Calculated properties

PET-OMat-S (machine-learned potential) gives PdFe6Mn (space group Pmm2) a lowest zone-centre optic mode frequency (negative when imaginary) of 78.34 1/cm.

DFT-LDA gives Cu2AgAsSe4 (space group P-42m) an average DOS within approximately ±0.2 eV of the Fermi level of 0.610 states/eV per atom.

HISS predicts that NbAlSr2O6 (space group Fm-3m) ((111)-plane biaxial strain: +0.75%) (remark: doubtful: the result may have an error that comes from the set-up or the analysis) has an average electron effective mass of 0.89 m_0.

PET-MAD-S 1.6+D3(BJ) (machine-learned potential) predicts that Na3TeF (space group Pm-3m) (+1.5% biaxial strain parallel to (001), zero out-of-plane strain) has a total energy per atom referenced to zero strain of 2.575 meV atom⁻¹ and an average in-plane normal stress (+ tensile, − compressive) of 1.388 GPa.

SevenNet-0 (machine-learned potential) gives Ga2Ni4YLa (space group P-6m2) ((0001)-plane biaxial strain: +2.4%) a volume of 17.7 A^3/atom.

r2SCAN meta-GGA gives GaInAu2S4 (space group I-42m) a density of 6.493 g/cc, an average distance from each atom to its closest neighbor of 2.379 Å, an a-axis length of 5.563 Å and an average distance from the Au site to its 4 nearest neighbors of 2.500 Å.

HSE06 hybrid DFT gives Bi2Cd2RbCs (space group P4mm) (with the lattice vectors of CsRbMg2Bi2) a computed band gap of 0.00 eV.

BEEF-vdW predicts that KNaPuCl6 (space group Cm) (+2% biaxial strain in the (001) plane) has a computed band gap of 0.59 eV.

PET-OMat-S (machine-learned potential) predicts that Al3Ir4Ti (space group P4/mmm) has a VRH shear modulus G of 110.7 GPa, an isotropic Young's modulus in the Voigt–Reuss–Hill (VRH) scheme of 285.4 GPa, an elastic stiffness c11 of 438.8 GPa, an elastic stiffness c12 of 81.68 GPa, an elastic stiffness c13 of 169.5 GPa and an elastic stiffness c33 of 311.7 GPa.

rVV10 gives C6H12 (space group P21/c) (2 GPa) a computed direct gap Eg,dir of 6.872 eV.

HSE06 hybrid DFT gives FeZr4N2 (space group Cmcm) (ferromagnetic) (remark: doubtful: it includes the strain energy of another functional's geometry) a heat of formation of -1.06 eV atom⁻¹.

PET-OMAD-S+D3(BJ) (machine-learned potential) predicts that C2H9N11O8 (space group C2/c) (2 GPa) has a lowest zone-centre optic mode frequency (negative when imaginary) of 58.00 1/cm.

HSE06 hybrid DFT gives Zn2In2Pb3P4 (space group P-3m1) (with the lattice vectors of Pb3Ag2Zn2P4) an average DOS within approximately ±0.4 eV of the Fermi level of 0.174 states/eV per atom.

r2SCAN meta-GGA predicts that LiGe2 (space group R-3m) (+3% axial strain in the [0001] direction) has an average DOS within approximately ±0.2 eV of the Fermi level of 0.344 states/eV per atom, a ⟨vF⟩ of 6.822 10⁵ m/s, a total energy per atom referenced to zero strain of 2.555 meV atom⁻¹ and a uniaxial stress (tension positive) of 1.596 GPa.

DFT-LDA predicts that MoK2F6 (space group P-3m1) has a computed band gap of 0.00 eV.

DFT (PBEsol) gives Ca2AsH (space group P4/nmm) a harmonic average of the effective mass of holes over crystal directions of 0.508 m_0, a VRH shear modulus G of 38.19 GPa, an isotropic Young's modulus in the Voigt–Reuss–Hill (VRH) scheme of 91.81 GPa, an elastic stiffness c11 of 93.99 GPa and an elastic stiffness c12 of 31.46 GPa.